Relaxed structures from a DFT study of these cases:
- a 2-atom Bi cluster on bare rutile TiO2(110)
- a single Bi adatom on bare rutile TiO2(110)
- a 3-atom Bi cluster on bare rutile TiO2(110)
- a 4-atom Bi cluster on bare rutile TiO2(110)
- a 5-atom Bi cluster on bare rutile TiO2(110)
- a 6-atom Bi cluster on bare rutile TiO2(110)

They can include metastable forms and reference structures, such as a clean host or a free molecule. Learned potentials proposed many of the starting structures, and made any amorphous part.

A slab (Bi3H12O78Ti36), relaxed in rev-vdW-DF2 with the first 54 atoms held:
129
Lattice="10.9719 0 0 3.3121 10.4601 0 0 0 28.6" pbc="T T F"
H 0.693 0.504 2
H 3.074 2.247 2
H 5.455 3.991 2
H 7.836 5.734 2
H 10.216 7.477 2
H 12.597 9.221 2
H 6.2 1.511 2.433
O 2.484 1.582 2.391
O 4.865 3.325 2.391
H 8.581 3.255 2.433
H 10.962 4.998 2.433
O 7.245 5.068 2.391
H 2.371 6.741 2.433
O 9.626 6.812 2.391
H 4.751 8.485 2.433
O 12.007 8.555 2.391
H 7.132 10.228 2.433
O 3.415 10.298 2.391
O 6.676 0.872 3.001
O 9.057 2.615 3.001
O 11.438 4.358 3.001
O 2.846 6.102 3.001
O 5.227 7.845 3.001
O 7.608 9.588 3.001
Ti 0 0 4.27
Ti 5.486 0 4.27
O 9.032 0.152 4.27
O 4.321 1.591 4.27
Ti 2.381 1.743 4.27
Ti 7.867 1.743 4.27
O 11.413 1.895 4.27
O 6.701 3.335 4.27
Ti 4.761 3.487 4.27
Ti 10.247 3.487 4.27
O 2.821 3.639 4.27
O 9.082 5.078 4.27
Ti 1.656 5.23 4.27
Ti 7.142 5.23 4.27
O 5.202 5.382 4.27
O 11.463 6.822 4.27
Ti 4.037 6.973 4.27
Ti 9.523 6.973 4.27
O 7.583 7.125 4.27
O 2.871 8.565 4.27
Ti 6.417 8.717 4.27
Ti 11.903 8.717 4.27
O 9.964 8.869 4.27
O 5.252 10.308 4.27
O 6.676 0.872 5.538
O 9.057 2.615 5.538
O 11.438 4.358 5.538
O 2.846 6.102 5.538
O 5.227 7.845 5.538
O 7.608 9.588 5.538
O 2.396 1.739 6.323
O 4.778 3.475 6.32
O 7.172 5.22 6.323
O 9.545 6.957 6.327
O 11.919 8.703 6.325
O 3.326 10.454 6.323
Ti 1.205 0.866 7.487
Ti 3.59 2.61 7.488
Ti 5.975 4.357 7.478
Ti 8.358 6.099 7.508
Ti 10.722 7.833 7.504
Ti 13.105 9.578 7.484
O 8.637 0.692 7.579
O 4.737 1.034 7.575
O 11.022 2.439 7.588
O 7.117 2.771 7.588
O 2.436 4.185 7.583
O 9.502 4.515 7.607
O 4.816 5.928 7.571
O 11.887 6.262 7.597
O 7.193 7.667 7.574
Ti 5.237 7.838 7.65
O 3.288 8.006 7.577
O 9.571 9.41 7.574
Ti 7.62 9.583 7.647
O 5.667 9.752 7.565
Ti 6.693 0.867 7.658
Ti 9.072 2.606 7.708
Ti 11.452 4.349 7.709
Ti 2.857 6.092 7.672
O 2.394 1.737 8.889
O 4.774 3.481 8.885
O 7.147 5.212 8.88
O 9.549 6.966 8.897
O 11.924 8.712 8.892
O 3.325 10.453 8.89
O 6.677 0.853 9.577
O 9.068 2.584 9.594
O 11.472 4.347 9.596
O 2.883 6.104 9.586
O 5.234 7.866 9.563
O 7.598 9.592 9.557
Ti 2.397 1.736 10.683
Ti 4.776 3.482 10.677
Ti 7.16 5.22 10.678
Ti 9.535 6.968 10.721
Ti 11.918 8.707 10.686
Ti 3.324 10.452 10.683
O 7.607 7.094 10.924
Ti 6.424 8.715 10.9
Ti 5.551 0.036 10.972
O 9.075 0.104 11.043
O 4.304 1.615 11.026
O 11.457 1.847 11.044
O 6.681 3.355 11.026
O 2.862 3.591 11.042
O 9.062 5.091 10.985
O 5.239 5.335 11.02
Ti 4 6.932 11.001
O 11.462 6.855 11.034
O 2.873 8.595 11.039
O 10.008 8.832 11.008
O 5.241 10.331 11.031
Ti 7.898 1.748 11.07
Ti 10.265 3.468 11.059
Ti 1.651 5.206 11.072
O 6.673 0.847 12.142
O 7.629 9.554 12.134
O 9.066 2.618 12.161
O 11.435 4.362 12.162
O 2.88 6.098 12.15
O 5.303 7.796 12.15
Bi 8.763 6.34 14.081
Bi 5.909 7.063 14.268
Bi 8.026 9.158 14.353

A slab (Bi3H12O78Ti36), relaxed in PBEsol with the first 54 atoms held:
129
Lattice="10.9719 0 0 3.3121 10.4601 0 0 0 28.6" pbc="T T F"
H 0.693 0.504 2
H 3.074 2.247 2
H 5.455 3.991 2
H 7.836 5.734 2
H 10.216 7.477 2
H 12.597 9.221 2
H 6.2 1.511 2.433
O 2.484 1.582 2.391
O 4.865 3.325 2.391
H 8.581 3.255 2.433
H 10.962 4.998 2.433
O 7.245 5.068 2.391
H 2.371 6.741 2.433
O 9.626 6.812 2.391
H 4.751 8.485 2.433
O 12.007 8.555 2.391
H 7.132 10.228 2.433
O 3.415 10.298 2.391
O 6.676 0.872 3.001
O 9.057 2.615 3.001
O 11.438 4.358 3.001
O 2.846 6.102 3.001
O 5.227 7.845 3.001
O 7.608 9.588 3.001
Ti 0 0 4.27
Ti 5.486 0 4.27
O 9.032 0.152 4.27
O 4.321 1.591 4.27
Ti 2.381 1.743 4.27
Ti 7.867 1.743 4.27
O 11.413 1.895 4.27
O 6.701 3.335 4.27
Ti 4.761 3.487 4.27
Ti 10.247 3.487 4.27
O 2.821 3.639 4.27
O 9.082 5.078 4.27
Ti 1.656 5.23 4.27
Ti 7.142 5.23 4.27
O 5.202 5.382 4.27
O 11.463 6.822 4.27
Ti 4.037 6.973 4.27
Ti 9.523 6.973 4.27
O 7.583 7.125 4.27
O 2.871 8.565 4.27
Ti 6.417 8.717 4.27
Ti 11.903 8.717 4.27
O 9.964 8.869 4.27
O 5.252 10.308 4.27
O 6.676 0.872 5.538
O 9.057 2.615 5.538
O 11.438 4.358 5.538
O 2.846 6.102 5.538
O 5.227 7.845 5.538
O 7.608 9.588 5.538
O 2.409 1.723 6.314
O 4.784 3.471 6.309
O 7.177 5.225 6.314
O 9.54 6.963 6.316
O 11.917 8.687 6.308
O 3.344 10.44 6.306
Ti 5.987 4.374 7.445
Ti 13.086 9.578 7.434
O 8.642 0.697 7.53
Ti 1.205 0.863 7.466
O 11.022 2.431 7.529
Ti 3.591 2.619 7.467
O 2.431 4.176 7.536
O 4.813 5.929 7.539
Ti 8.372 6.122 7.52
Ti 10.703 7.814 7.513
O 9.572 9.419 7.55
Ti 6.682 0.859 7.574
O 4.744 1.035 7.57
Ti 9.067 2.617 7.614
O 7.118 2.774 7.562
Ti 11.452 4.343 7.625
O 9.505 4.511 7.563
Ti 2.863 6.102 7.596
O 11.885 6.251 7.575
O 7.19 7.676 7.571
O 3.286 8.001 7.571
O 5.672 9.749 7.583
Ti 5.239 7.841 7.67
Ti 7.619 9.582 7.677
O 0.012 0.001 8.848
O 7.139 5.225 8.849
O 11.917 8.741 8.832
O 2.391 1.742 8.858
O 4.766 3.49 8.853
O 9.545 6.961 8.867
O 6.709 0.843 9.52
O 9.099 2.604 9.532
O 11.46 4.269 9.538
O 2.887 6.051 9.52
O 5.244 7.823 9.557
O 7.647 9.579 9.561
Ti 2.392 1.741 10.642
Ti 4.771 3.486 10.635
Ti 7.172 5.178 10.639
Ti 11.943 8.681 10.612
Ti 3.324 10.454 10.629
Ti 7.832 1.65 10.822
O 11.521 6.854 10.821
Ti 9.475 7.016 10.762
O 6.683 3.34 10.934
Ti 10.27 3.478 10.889
O 9.039 5.06 10.891
Ti 1.758 5.268 10.864
O 9.093 0.119 10.96
O 4.305 1.622 10.988
O 11.458 1.861 11.013
O 2.845 3.585 10.997
O 5.236 5.316 11.01
Ti 4.095 6.963 11.006
O 7.608 7.062 11.007
O 2.868 8.6 10.969
Ti 6.415 8.724 11.013
O 10.038 8.819 11.04
O 5.242 10.343 10.982
Ti 8.781 10.448 11.015
O 2.833 6.096 12.049
O 6.723 0.889 12.051
O 9.052 2.603 12.095
O 11.329 4.502 12.103
O 5.24 7.843 12.096
O 7.628 9.576 12.096
Bi 10.684 6.114 13.467
Bi 8.289 2.421 14.119
Bi 8.834 4.884 15.312

A slab (Bi3H12O78Ti36), relaxed in rev-vdW-DF2 with the first 54 atoms held:
129
Lattice="10.9719 0 0 3.3121 10.4601 0 0 0 28.6" pbc="T T F"
H 0.693 0.504 2
H 3.074 2.247 2
H 5.455 3.991 2
H 7.836 5.734 2
H 10.216 7.477 2
H 12.597 9.221 2
H 6.2 1.511 2.433
O 2.484 1.582 2.391
O 4.865 3.325 2.391
H 8.581 3.255 2.433
H 10.962 4.998 2.433
O 7.245 5.068 2.391
H 2.371 6.741 2.433
O 9.626 6.812 2.391
H 4.751 8.485 2.433
O 12.007 8.555 2.391
H 7.132 10.228 2.433
O 3.415 10.298 2.391
O 6.676 0.872 3.001
O 9.057 2.615 3.001
O 11.438 4.358 3.001
O 2.846 6.102 3.001
O 5.227 7.845 3.001
O 7.608 9.588 3.001
Ti 0 0 4.27
Ti 5.486 0 4.27
O 9.032 0.152 4.27
O 4.321 1.591 4.27
Ti 2.381 1.743 4.27
Ti 7.867 1.743 4.27
O 11.413 1.895 4.27
O 6.701 3.335 4.27
Ti 4.761 3.487 4.27
Ti 10.247 3.487 4.27
O 2.821 3.639 4.27
O 9.082 5.078 4.27
Ti 1.656 5.23 4.27
Ti 7.142 5.23 4.27
O 5.202 5.382 4.27
O 11.463 6.822 4.27
Ti 4.037 6.973 4.27
Ti 9.523 6.973 4.27
O 7.583 7.125 4.27
O 2.871 8.565 4.27
Ti 6.417 8.717 4.27
Ti 11.903 8.717 4.27
O 9.964 8.869 4.27
O 5.252 10.308 4.27
O 6.676 0.872 5.538
O 9.057 2.615 5.538
O 11.438 4.358 5.538
O 2.846 6.102 5.538
O 5.227 7.845 5.538
O 7.608 9.588 5.538
O 2.411 1.72 6.326
O 4.785 3.466 6.32
O 7.178 5.221 6.324
O 9.542 6.961 6.325
O 11.921 8.684 6.319
O 3.347 10.437 6.317
O 8.646 0.693 7.548
Ti 1.215 0.85 7.488
Ti 3.598 2.607 7.491
Ti 5.994 4.36 7.468
Ti 8.38 6.108 7.538
Ti 10.712 7.804 7.533
Ti 13.098 9.563 7.457
Ti 6.69 0.849 7.595
O 4.747 1.028 7.597
O 11.025 2.427 7.551
Ti 9.077 2.602 7.644
O 7.122 2.768 7.586
O 2.434 4.172 7.558
O 9.507 4.506 7.587
O 4.816 5.923 7.561
Ti 2.872 6.089 7.624
O 11.89 6.248 7.599
O 7.194 7.67 7.595
O 3.291 7.995 7.6
O 9.576 9.412 7.571
O 5.676 9.742 7.613
Ti 11.458 4.333 7.661
Ti 5.248 7.829 7.718
Ti 7.627 9.571 7.726
O 0.013 0.001 8.885
O 2.393 1.74 8.894
O 4.767 3.487 8.89
O 7.138 5.224 8.882
O 9.546 6.957 8.9
O 11.917 8.742 8.865
O 6.714 0.837 9.56
O 9.103 2.595 9.572
O 11.466 4.267 9.578
O 2.892 6.043 9.564
O 5.248 7.814 9.607
O 7.65 9.57 9.611
Ti 2.399 1.731 10.688
Ti 4.775 3.478 10.681
Ti 7.17 5.184 10.678
Ti 11.943 8.683 10.653
Ti 3.328 10.45 10.674
Ti 9.493 6.999 10.801
Ti 7.834 1.655 10.862
O 9.043 5.053 10.936
Ti 1.758 5.257 10.912
O 11.521 6.845 10.862
O 9.096 0.116 11.013
O 4.313 1.613 11.038
O 6.691 3.335 10.981
Ti 10.273 3.472 10.96
O 2.873 8.591 11.017
O 5.249 10.332 11.031
O 11.463 1.856 11.07
O 2.847 3.579 11.052
O 5.238 5.311 11.067
Ti 4.09 6.958 11.074
O 7.611 7.059 11.058
Ti 6.425 8.712 11.087
O 10.042 8.817 11.089
Ti 8.796 10.44 11.083
O 6.733 0.885 12.117
O 2.827 6.09 12.119
O 9.058 2.599 12.159
O 11.332 4.499 12.173
O 5.242 7.834 12.176
O 7.637 9.568 12.177
Bi 10.67 6.123 13.562
Bi 8.379 2.315 14.221
Bi 8.867 4.809 15.438

A slab (Bi4H12O78Ti36), relaxed in r2SCAN+rVV10 with the first 54 atoms held:
130
Lattice="10.9719 0 0 3.3121 10.4601 0 0 0 28.6" pbc="T T F"
H 0.693 0.504 2
H 3.074 2.247 2
H 5.455 3.991 2
H 7.836 5.734 2
H 10.216 7.477 2
H 12.597 9.221 2
H 6.2 1.511 2.433
O 2.484 1.582 2.391
O 4.865 3.325 2.391
H 8.581 3.255 2.433
H 10.962 4.998 2.433
O 7.245 5.068 2.391
H 2.371 6.741 2.433
O 9.626 6.812 2.391
H 4.751 8.485 2.433
O 12.007 8.555 2.391
H 7.132 10.228 2.433
O 3.415 10.298 2.391
O 6.676 0.872 3.001
O 9.057 2.615 3.001
O 11.438 4.358 3.001
O 2.846 6.102 3.001
O 5.227 7.845 3.001
O 7.608 9.588 3.001
Ti 0 0 4.27
Ti 5.486 0 4.27
O 9.032 0.152 4.27
O 4.321 1.591 4.27
Ti 2.381 1.743 4.27
Ti 7.867 1.743 4.27
O 11.413 1.895 4.27
O 6.701 3.335 4.27
Ti 4.761 3.487 4.27
Ti 10.247 3.487 4.27
O 2.821 3.639 4.27
O 9.082 5.078 4.27
Ti 1.656 5.23 4.27
Ti 7.142 5.23 4.27
O 5.202 5.382 4.27
O 11.463 6.822 4.27
Ti 4.037 6.973 4.27
Ti 9.523 6.973 4.27
O 7.583 7.125 4.27
O 2.871 8.565 4.27
Ti 6.417 8.717 4.27
Ti 11.903 8.717 4.27
O 9.964 8.869 4.27
O 5.252 10.308 4.27
O 6.676 0.872 5.538
O 9.057 2.615 5.538
O 11.438 4.358 5.538
O 2.846 6.102 5.538
O 5.227 7.845 5.538
O 7.608 9.588 5.538
O 2.415 1.739 6.29
O 4.801 3.482 6.301
O 7.152 5.202 6.301
O 9.533 6.951 6.29
O 11.921 8.708 6.293
O 3.331 10.451 6.293
Ti 1.254 0.882 7.42
Ti 10.692 7.812 7.419
O 8.64 0.697 7.544
O 11.028 2.446 7.533
Ti 3.684 2.652 7.495
O 2.429 4.198 7.535
O 4.801 5.941 7.54
Ti 8.285 6.01 7.496
O 11.889 6.258 7.545
O 7.179 7.677 7.535
O 3.289 8.006 7.534
O 9.566 9.409 7.533
Ti 13.147 9.534 7.457
O 5.671 9.741 7.545
O 4.745 1.011 7.558
O 7.139 2.749 7.578
Ti 5.99 4.323 7.641
Ti 11.442 4.349 7.634
O 9.519 4.505 7.558
Ti 2.861 6.061 7.605
Ti 5.274 7.807 7.604
Ti 7.621 9.588 7.635
Ti 6.712 0.846 7.661
Ti 9.088 2.568 7.661
O 2.378 1.735 8.819
O 4.77 3.47 8.833
O 7.17 5.227 8.833
O 9.546 6.983 8.819
O 11.918 8.715 8.828
O 3.322 10.456 8.828
O 6.702 0.815 9.538
O 9.115 2.579 9.538
O 11.48 4.348 9.525
O 2.872 6.116 9.517
O 5.217 7.832 9.517
O 7.615 9.554 9.524
Ti 2.4 1.728 10.598
Ti 9.543 6.961 10.598
Ti 11.922 8.71 10.61
Ti 3.324 10.451 10.61
Ti 4.057 6.958 10.778
O 4.28 1.568 10.899
O 6.709 3.338 10.867
Ti 4.766 3.47 10.911
O 2.828 3.579 10.936
O 9.129 5.118 10.9
Ti 7.17 5.229 10.912
Ti 12.567 5.176 10.93
O 5.227 5.36 10.914
O 11.469 6.852 10.941
O 7.65 7.109 10.937
O 2.868 8.583 10.94
Ti 6.499 8.768 10.929
O 5.234 10.321 10.94
O 9.079 0.101 10.972
Ti 7.878 1.742 10.976
O 11.45 1.838 10.971
Ti 10.244 3.442 10.989
O 10.019 8.825 10.97
Ti 8.855 10.459 10.989
O 6.675 0.891 12.079
O 9.051 2.631 12.079
O 11.467 4.356 12.072
O 2.881 6.087 12.072
O 5.243 7.817 12.072
O 7.613 9.568 12.071
Bi 4.942 3.197 13.83
Bi 7.376 4.98 13.831
Bi 3.16 5.585 14.174
Bi 5.637 7.4 14.174

A slab (Bi4H12O78Ti36), relaxed in r2SCAN+rVV10 with the first 54 atoms held:
130
Lattice="10.9719 0 0 3.3121 10.4601 0 0 0 28.6" pbc="T T F"
H 0.693 0.504 2
H 3.074 2.247 2
H 5.455 3.991 2
H 7.836 5.734 2
H 10.216 7.477 2
H 12.597 9.221 2
H 6.2 1.511 2.433
O 2.484 1.582 2.391
O 4.865 3.325 2.391
H 8.581 3.255 2.433
H 10.962 4.998 2.433
O 7.245 5.068 2.391
H 2.371 6.741 2.433
O 9.626 6.812 2.391
H 4.751 8.485 2.433
O 12.007 8.555 2.391
H 7.132 10.228 2.433
O 3.415 10.298 2.391
O 6.676 0.872 3.001
O 9.057 2.615 3.001
O 11.438 4.358 3.001
O 2.846 6.102 3.001
O 5.227 7.845 3.001
O 7.608 9.588 3.001
Ti 0 0 4.27
Ti 5.486 0 4.27
O 9.032 0.152 4.27
O 4.321 1.591 4.27
Ti 2.381 1.743 4.27
Ti 7.867 1.743 4.27
O 11.413 1.895 4.27
O 6.701 3.335 4.27
Ti 4.761 3.487 4.27
Ti 10.247 3.487 4.27
O 2.821 3.639 4.27
O 9.082 5.078 4.27
Ti 1.656 5.23 4.27
Ti 7.142 5.23 4.27
O 5.202 5.382 4.27
O 11.463 6.822 4.27
Ti 4.037 6.973 4.27
Ti 9.523 6.973 4.27
O 7.583 7.125 4.27
O 2.871 8.565 4.27
Ti 6.417 8.717 4.27
Ti 11.903 8.717 4.27
O 9.964 8.869 4.27
O 5.252 10.308 4.27
O 6.676 0.872 5.538
O 9.057 2.615 5.538
O 11.438 4.358 5.538
O 2.846 6.102 5.538
O 5.227 7.845 5.538
O 7.608 9.588 5.538
O 2.405 1.733 6.295
O 4.778 3.472 6.307
O 7.165 5.219 6.297
O 9.554 6.968 6.301
O 11.923 8.7 6.296
O 3.328 10.443 6.295
Ti 1.192 0.835 7.433
Ti 8.401 6.098 7.423
Ti 3.604 2.545 7.484
O 7.116 2.769 7.546
O 2.427 4.184 7.545
Ti 5.997 4.317 7.454
O 9.508 4.519 7.546
O 4.81 5.92 7.534
O 7.199 7.673 7.534
O 9.567 9.418 7.545
Ti 13.101 9.501 7.524
O 8.635 0.708 7.551
Ti 6.724 0.826 7.636
O 4.741 1.025 7.556
O 11.021 2.442 7.553
Ti 2.887 6.04 7.633
O 11.89 6.246 7.561
Ti 10.805 7.851 7.555
O 3.304 7.992 7.564
O 5.677 9.741 7.567
Ti 9.084 2.592 7.661
Ti 11.461 4.346 7.657
Ti 5.256 7.816 7.661
Ti 7.629 9.554 7.657
O 2.413 1.749 8.841
O 4.781 3.484 8.846
O 7.154 5.222 8.837
O 9.53 6.961 8.85
O 11.919 8.703 8.834
O 3.329 10.458 8.802
O 6.677 0.865 9.523
O 9.044 2.645 9.517
O 11.445 4.358 9.535
O 2.877 6.059 9.524
O 5.285 7.779 9.518
O 7.644 9.553 9.533
Ti 4.773 3.473 10.636
Ti 7.159 5.219 10.62
Ti 9.546 6.964 10.639
Ti 3.335 10.45 10.592
Ti 2.388 1.724 10.663
O 9.082 0.135 10.825
O 11.443 1.865 10.829
O 2.899 8.582 10.816
O 5.257 10.312 10.819
Ti 7.836 1.707 10.906
Ti 10.276 3.488 10.945
Ti 4.015 6.922 10.903
Ti 6.452 8.707 10.947
Ti 11.936 8.719 10.9
O 4.326 1.622 10.957
O 6.697 3.358 10.97
O 2.877 3.599 10.968
O 9.061 5.089 10.979
Ti 1.663 5.205 11.009
O 5.25 5.335 10.982
O 11.431 6.819 10.971
O 7.614 7.067 10.988
O 9.979 8.804 10.98
Ti 8.8 10.442 11.006
O 6.725 0.841 12.057
O 9.119 2.502 12.095
O 11.451 4.301 12.071
O 2.854 6.128 12.058
O 5.163 7.908 12.094
O 7.58 9.588 12.07
Bi 12.335 9.002 13.863
Bi 1.544 1.103 13.954
Bi 9.599 1.509 14.134
Bi 4.365 8.659 14.134

A slab (Bi4H12O78Ti36), relaxed in r2SCAN+rVV10 with the first 54 atoms held:
130
Lattice="10.9719 0 0 3.3121 10.4601 0 0 0 28.6" pbc="T T F"
H 0.693 0.504 2
H 3.074 2.247 2
H 5.455 3.991 2
H 7.836 5.734 2
H 10.216 7.477 2
H 12.597 9.221 2
H 6.2 1.511 2.433
O 2.484 1.582 2.391
O 4.865 3.325 2.391
H 8.581 3.255 2.433
H 10.962 4.998 2.433
O 7.245 5.068 2.391
H 2.371 6.741 2.433
O 9.626 6.812 2.391
H 4.751 8.485 2.433
O 12.007 8.555 2.391
H 7.132 10.228 2.433
O 3.415 10.298 2.391
O 6.676 0.872 3.001
O 9.057 2.615 3.001
O 11.438 4.358 3.001
O 2.846 6.102 3.001
O 5.227 7.845 3.001
O 7.608 9.588 3.001
Ti 0 0 4.27
Ti 5.486 0 4.27
O 9.032 0.152 4.27
O 4.321 1.591 4.27
Ti 2.381 1.743 4.27
Ti 7.867 1.743 4.27
O 11.413 1.895 4.27
O 6.701 3.335 4.27
Ti 4.761 3.487 4.27
Ti 10.247 3.487 4.27
O 2.821 3.639 4.27
O 9.082 5.078 4.27
Ti 1.656 5.23 4.27
Ti 7.142 5.23 4.27
O 5.202 5.382 4.27
O 11.463 6.822 4.27
Ti 4.037 6.973 4.27
Ti 9.523 6.973 4.27
O 7.583 7.125 4.27
O 2.871 8.565 4.27
Ti 6.417 8.717 4.27
Ti 11.903 8.717 4.27
O 9.964 8.869 4.27
O 5.252 10.308 4.27
O 6.676 0.872 5.538
O 9.057 2.615 5.538
O 11.438 4.358 5.538
O 2.846 6.102 5.538
O 5.227 7.845 5.538
O 7.608 9.588 5.538
O 2.398 1.725 6.314
O 4.777 3.468 6.305
O 7.164 5.215 6.302
O 9.546 6.96 6.302
O 11.932 8.708 6.305
O 3.34 10.45 6.314
Ti 1.26 0.792 7.498
Ti 3.628 2.531 7.476
Ti 6.016 4.273 7.457
O 4.814 5.918 7.544
Ti 8.404 6.021 7.46
O 7.197 7.662 7.544
Ti 10.787 7.777 7.456
O 9.58 9.407 7.544
Ti 13.175 9.519 7.478
O 8.643 0.691 7.55
O 4.744 1.022 7.562
O 11.025 2.435 7.553
O 7.122 2.766 7.557
O 2.435 4.179 7.551
O 9.504 4.511 7.555
O 11.888 6.256 7.557
O 3.297 7.997 7.562
O 5.678 9.739 7.569
Ti 6.729 0.808 7.681
Ti 9.116 2.545 7.675
Ti 11.494 4.296 7.675
Ti 2.9 6.04 7.679
Ti 5.285 7.773 7.671
Ti 7.664 9.523 7.672
O 4.779 3.482 8.84
O 7.156 5.221 8.835
O 9.541 6.967 8.835
O 11.916 8.709 8.84
O 2.401 1.742 8.859
O 3.323 10.45 8.859
O 6.696 0.847 9.526
O 9.078 2.592 9.519
O 11.46 4.338 9.518
O 2.873 6.082 9.528
O 5.25 7.81 9.518
O 7.643 9.562 9.517
Ti 4.777 3.476 10.634
Ti 7.163 5.21 10.627
Ti 9.55 6.958 10.627
Ti 11.923 8.712 10.635
Ti 2.403 1.728 10.681
Ti 3.339 10.443 10.682
O 11.46 1.846 10.945
O 6.695 3.359 10.948
O 9.075 5.103 10.949
O 11.456 6.847 10.949
O 5.256 10.318 10.905
O 9.072 0.096 10.958
O 4.325 1.619 10.951
Ti 7.886 1.734 10.994
Ti 10.272 3.481 10.985
O 2.877 3.595 10.958
Ti 1.685 5.23 10.995
O 5.258 5.328 10.971
Ti 4.063 6.962 11.012
O 7.639 7.064 10.959
O 2.859 8.579 10.951
Ti 6.459 8.684 10.96
O 10.013 8.81 10.97
Ti 8.826 10.45 11.014
O 6.703 0.858 12.076
O 9.075 2.609 12.062
O 11.455 4.351 12.062
O 2.869 6.084 12.077
O 5.262 7.84 12.063
O 7.619 9.566 12.062
Bi 5.348 10.204 14.193
Bi 10.263 0.975 14.389
Bi 1.669 2.729 14.399
Bi 1.15 0.93 16.744

A slab (Bi4H12O78Ti36), relaxed in r2SCAN+rVV10 with the first 54 atoms held:
130
Lattice="10.9719 0 0 3.3121 10.4601 0 0 0 28.6" pbc="T T F"
H 0.693 0.504 2
H 3.074 2.247 2
H 5.455 3.991 2
H 7.836 5.734 2
H 10.216 7.477 2
H 12.597 9.221 2
H 6.2 1.511 2.433
O 2.484 1.582 2.391
O 4.865 3.325 2.391
H 8.581 3.255 2.433
H 10.962 4.998 2.433
O 7.245 5.068 2.391
H 2.371 6.741 2.433
O 9.626 6.812 2.391
H 4.751 8.485 2.433
O 12.007 8.555 2.391
H 7.132 10.228 2.433
O 3.415 10.298 2.391
O 6.676 0.872 3.001
O 9.057 2.615 3.001
O 11.438 4.358 3.001
O 2.846 6.102 3.001
O 5.227 7.845 3.001
O 7.608 9.588 3.001
Ti 0 0 4.27
Ti 5.486 0 4.27
O 9.032 0.152 4.27
O 4.321 1.591 4.27
Ti 2.381 1.743 4.27
Ti 7.867 1.743 4.27
O 11.413 1.895 4.27
O 6.701 3.335 4.27
Ti 4.761 3.487 4.27
Ti 10.247 3.487 4.27
O 2.821 3.639 4.27
O 9.082 5.078 4.27
Ti 1.656 5.23 4.27
Ti 7.142 5.23 4.27
O 5.202 5.382 4.27
O 11.463 6.822 4.27
Ti 4.037 6.973 4.27
Ti 9.523 6.973 4.27
O 7.583 7.125 4.27
O 2.871 8.565 4.27
Ti 6.417 8.717 4.27
Ti 11.903 8.717 4.27
O 9.964 8.869 4.27
O 5.252 10.308 4.27
O 6.676 0.872 5.538
O 9.057 2.615 5.538
O 11.438 4.358 5.538
O 2.846 6.102 5.538
O 5.227 7.845 5.538
O 7.608 9.588 5.538
O 2.39 1.715 6.302
O 4.771 3.463 6.292
O 7.161 5.22 6.294
O 9.542 6.964 6.293
O 11.938 8.712 6.291
O 3.354 10.455 6.302
Ti 5.942 4.312 7.421
Ti 10.777 7.853 7.42
O 8.641 0.711 7.537
Ti 3.525 2.53 7.504
O 11.012 2.455 7.545
O 7.126 2.771 7.545
O 2.417 4.189 7.537
O 9.5 4.518 7.535
O 4.804 5.921 7.534
Ti 8.366 6.074 7.459
O 11.883 6.254 7.544
O 7.195 7.666 7.543
O 9.58 9.418 7.534
Ti 13.206 9.62 7.506
Ti 1.223 0.842 7.622
Ti 6.694 0.849 7.632
O 4.756 1.018 7.564
Ti 9.077 2.588 7.605
Ti 11.469 4.338 7.604
Ti 2.872 6.087 7.631
O 3.297 7.984 7.563
O 5.689 9.723 7.582
Ti 5.256 7.82 7.667
Ti 7.632 9.561 7.667
O 2.408 1.74 8.838
O 4.784 3.496 8.822
O 7.156 5.227 8.83
O 9.535 6.969 8.83
O 11.902 8.708 8.822
O 3.322 10.443 8.837
O 6.718 0.86 9.524
O 9.078 2.628 9.52
O 11.429 4.351 9.52
O 2.855 6.067 9.524
O 5.254 7.79 9.535
O 7.663 9.553 9.535
Ti 4.784 3.474 10.603
Ti 7.163 5.222 10.613
Ti 9.536 6.96 10.613
Ti 11.92 8.702 10.603
Ti 10.274 3.465 10.786
O 9.039 0.091 10.937
O 4.368 1.631 10.898
Ti 2.41 1.741 10.893
Ti 7.812 1.69 10.926
O 11.439 1.874 10.906
O 6.707 3.364 10.943
O 2.889 3.623 10.935
O 9.078 5.096 10.94
Ti 1.735 5.276 10.925
O 11.445 6.834 10.944
O 2.831 8.54 10.901
O 5.261 10.31 10.869
Ti 3.32 10.435 10.902
O 5.259 5.337 10.974
Ti 4.089 6.966 10.993
O 7.631 7.072 10.975
Ti 6.431 8.712 10.978
O 10.001 8.81 10.974
Ti 8.801 10.419 10.993
O 6.707 0.87 12.072
O 9.092 2.599 12.075
O 11.453 4.328 12.075
O 2.851 6.08 12.072
O 5.226 7.863 12.079
O 7.604 9.604 12.079
Bi 2.607 1.5 13.825
Bi 3.496 10.174 13.833
Bi 9.372 2.096 14.18
Bi 11.845 3.915 14.182
